Computed values

4H-SiC (space group #186), complex formed by S at the C position and vanadium at the Si position, 4H polytype, charge 0, spin 3/2, on the quasi-cubic site of C and the quasi-cubic site of Si, about Cs symmetry, nucleus: Si with 4 C at 1.81 to 1.91 Å, 3.2 Å from the atom with the most spin, mean of 2 alike / r2SCAN on HSE06 geometries (remark: the isotropic part lacks core polarization) / isotropic part of the ²⁹Si hyperfine tensor -20.4 MHz / ²⁹Si anisotropic hyperfine parameter b (with A∥ = a + 2b) -0.52 MHz